First-principles data

Calculations on Al(N(CH3)2)Cp adsorbed on Al/Rh-terminated RhAl(110) with rev-vdW-DF2 yield a nearest surface Rh distance from adsorbate Al of 2.50 angstrom, a d_min(Al_ads-Al_surf) of 2.72 angstrom, a nearest surface Al distance from adsorbate N of 2.06 angstrom, a d(Al–N) in the adsorbate of 1.96 angstrom, a d(C–N) in the adsorbate of 1.48 angstrom and a longest Al-C bond length in the adsorbate of 2.23 angstrom.
With RPBE-D3//r2SCAN+rVV10, we obtain for CF on an a-Al2O3 surface with an OH density of 7.2 nm⁻² (coverage 0.90 per nm², reacted: split into C (on O) and F (on Al), 1 C-F bond opened) (remark: not checked against measurements; one small patch, and a learned potential made the glass; the surface is metastable, as it has a lower form; other products may be lower) a reactive adsorption energy from the gas (negative if exothermic) of -2.26 eV.
Calculations on Nb3Al2C (P4132, cubic) (r2SCAN-optimized geometry) with HSE06 yield a ρ₀λ figure of merit in the constant-mean-free-path approximation of 35.8 ×10⁻¹⁶ Ω m².
Calculations on the gas-phase reaction Ru(C6H6) + C6H5OH → RuH(OC6H5)(C6H6) (second reactant: a molecular model of a phenolic hydroxyl; surface modeled: an oxidised carbon mask, or a resist) with PBE0-D3(BJ)//ωB97X-D3(BJ) (ωB97X-V for some structures) (remark: not checked against measurements; another of the model's groups binds in the highest saddle, which may lie too low) yield a ΔH‡(298 K) relative to separated reactants on the singlet surface of -55.1 kJ mol⁻¹.
With PBE0-D3(BJ)//ωB97X-D3(BJ), we obtain for the gas-phase dissociative ionization e⁻ + Ta(NtBu)H2 → TaH2⁺ + NtBu + 2 e⁻ (remark: not checked against measurements) a thermochemical threshold at 0 K of 13.69 eV.
Calculations on oxygen vacancy (V_O) close to the interface between amorphous HfO2 and amorphous InGa3Zn2O8 (5.5 Å from interface 2 in a-HfO2, coordinated by 4 Hf) with HSE06 (remark: one site in one model; one charge is only metastable; this method missed its lab check) yield a (+1/0) charge transition level above the VBM of amorphous InGa3Zn2O8 of 3.67 eV, a depth of the (+1/0) defect level below the conduction band edge of amorphous InGa3Zn2O8 of -0.81 eV, a (+1/0) charge transition level above the VBM of amorphous HfO2 of 3.57 eV and a depth of the (+1/0) defect level below the conduction band edge of amorphous HfO2 of 1.98 eV.
Calculations on the reaction [C2H3O2]* + HfCp(NMe2)3 → NMe2* + [C2H3O2]Hf(C5H5)(NMe2)2 (HfCp(NMe2)3 = (cyclopentadienyl)tris(dimethylamido)hafnium) at a full inhibitor layer of acetic acid (bound by AcOH + NH2* → C2H3O2* + NH3; 4.3 per nm²), less one molecule per cell, on amorphous Si3N4 with 4.3 NH2 and 4.3 NH per nm² (1.16 nm² cell, gas at 10 Pa) with transition-state theory on rev-vdW-DF2//r2SCAN+rVV10 (remark: not checked against measurements; from a constrained structure, not a true saddle; its edge-sharing tetrahedra may be unusually reactive; one patch of a glass that a learned potential made; the slab has a lower form; with estimated vibrations) yield a log10 of the rate constant from the adsorbed state in s⁻¹ at 250 °C of -5.6.
Calculations on the rhodium (111) surface with a quarter of its top-layer atoms replaced by cobalt with RPBE (remark: the added element's arrangement is assumed) yield a work function of 4.84 eV.